Computed values

Crystal & Symmetry & Theory & Theoretical minimum direct band gap [eV] \\
\hline
SiPtO4 & I41md & DFT-HSE06 & 3.191 \\